First-principles data

[RPA@PBEsol//r²SCAN+rVV10] amorphous HfO2 with F (rearranged, 2.5 O replaced per nm², 2 F added per O removed), reaction O(surface) + 2 HF(g) → 2 F(surface) + H2O(g), 1.20 nm² slab cell (remark: not checked against measurements; a rebuilt layer, which a real surface needn't reach; one patch of a glass that a learned potential made; the slab may be too thin): average ΔE of reaction over the coverage range from zero to the present coverage = -1.41 eV
[HSE06//r²SCAN+rVV10] Si(111), with one H on each top Si atom, after replacing 7.8 H per nm² by Br, reaction H(surface) + HBr(g) → Br(surface) + H2(g), 1.15 nm² cell (remark: r2SCAN+rVV10 missed its lab check on metals): average ΔE of reaction over the coverage range from zero to the present coverage = -0.57 eV, average ΔE of reaction over the coverage range from 5.2 per nm² to the present coverage = -0.43 eV